Calculated properties

Task: estimate the HSE06+D3(BJ) result for orthorhombic TaMo₂ReSe₈ (Pmm2).
Answer: theoretical bandgap energy 0.00 eV